Calculated properties

[DFT-HSE06] Mg4S2SeTe (Amm2, #38): ΔHf = -1.36 eV per atom
[DFT-r2SCAN] Hg3CdS2Se2 (Cmm2): ΔHf = -0.37 eV per atom
[DFT-PBEsol] ordered Ta1.5Nb0.5Mo (P4/mmm, #123): ΔHf = -0.13 eV per atom
[DFT-PBEsol] Cu2HgPbSe4 (I-42m): ΔHf = -0.18 eV per atom
[DFT-r2SCAN] TaNbRu4Rh2 intermetallic (P4/mmm, #123): ΔHf = -0.33 eV per atom
[DFT-r2SCAN] RbMg4As3 (rubidium magnesium arsenide) (P4/mmm, #123): ΔHf = -0.81 eV per atom
[DFT-PBEsol] Mg3ZrTi2Pd6 intermetallic (Immm, #71): ΔHf = -0.63 eV per atom
[DFT-r2SCAN] Mg2CuPt3Zn6 intermetallic (Imm2, #44): ΔHf = -0.44 eV per atom
[DFT-r2SCAN] BeO (I4/m): ΔHf = -2.91 eV per atom [experimental value: BeO (P63mc): formation enthalpy -611 kJ/mol (298 K)]
[DFT-r2SCAN] RbBa2TaO5 (rubidium barium tantalum oxide) (Immm, #71): ΔHf = -2.95 eV per atom
[DFT-r2SCAN] CuAu5Ga2 intermetallic (I4/mmm, #139): ΔHf = -0.02 eV per atom
[DFT-HSE06] LiIn2AsS2 (I-4m2, #119) (remark: doubtful: it includes the strain energy of another functional's geometry): ΔHf = -0.80 eV per atom
[DFT-HSE06] Pd4Au intermetallic (C2/m, #12): ΔHf = -0.03 eV per atom
[SevenNet-0+D3(BJ) (machine-learned potential)] ScSb3Se2Te4 (Pm, #6): ΔHf = -0.51 eV per atom
[LAK] ordered Hf0.5Zr0.5O2 (P-421m, #113) (remark: doubtful: it includes the strain energy of another functional's geometry): ΔHf = -3.86 eV per atom
[DFT (LDA)] Sn2AlNbO6 (Pmm2) (remark: doubtful: it includes the strain energy of another functional's geometry): ΔHf = -2.58 eV per atom
[RPA@r2SCAN] Sc3ZnC (scandium zinc carbide) (Pm-3m, #221): ΔHf = -0.48 eV per atom
[DFT (LDA)] RuIn2 intermetallic (Fddd, #70): ΔHf = 0.00 eV per atom
[MACE-MPA-0 (machine-learned potential)] RuCu2Al4 intermetallic (I4/mmm, #139): ΔHf = -0.34 eV per atom
[DFT-HSE06] Hf2SiO (P63/mmc, #194): ΔHf = -1.33 eV per atom
[OFR2] Cd3SnSeTe3 (P4/mmm, #123): ΔHf = -0.37 eV per atom
[DFT-PBEsol] VTiGe (vanadium titanium germanide) (P-62m, #189): ΔHf = -0.40 eV per atom
[DFT-HSE06] MnPt7 intermetallic (Fm-3m, #225) (remark: not the ground state): ΔHf = -0.35 eV per atom
[PET-MAD-S 1.6 (machine-learned potential)] ordered Mg0.5Hg0.5Se (P21/m, #11): ΔHf = -0.81 eV per atom
[MACE-MPA-0 (machine-learned potential)] BaBi2ZrO6 (barium bismuth zirconium oxide) (R-3, #148): ΔHf = -2.26 eV per atom
[DFT (LDA)] Mg3Cu6AlGa2 (C2/m): ΔHf = -0.13 eV per atom
[BLYP] Ga3SiCN3 (Pm, #6) (remark: doubtful: it includes the strain energy of another functional's geometry): ΔHf = -0.35 eV per atom
[OFR2] Ag4SnSb (silver tin antimonide) (P4/mmm, #123): ΔHf = 0.08 eV per atom
[WC] Mg3ZnO4 (P-43m): ΔHf = -2.40 eV per atom
[MACE-MPA-0 (machine-learned potential)] HfTaW2Si2 (Fmm2): ΔHf = -0.44 eV per atom
[MS-PBEl] LaRu2Sb2 (lanthanum ruthenium antimonide) (I4/mmm, #139): ΔHf = -0.57 eV per atom
[DFT-r2SCAN] WTi2Al intermetallic (P42/mmc, #131): ΔHf = -0.15 eV per atom